Simulation summary

Crystal  System  Functional  Remark  CN_eff (cation layer 1 from the surface, two-face average)  CN_eff (cation layer 2 from the surface, two-face average)  CN_eff (cation layer 3 from the surface, two-face average)
free-standing (111)-cut slab of CaF₂-type CeO$_{2}$ (Fm-3m) containing 5 cation planes  bare slab subjected to a biaxial strain of +2%  r2SCAN+rVV10  not checked against measurements  6.9  7.9  7.9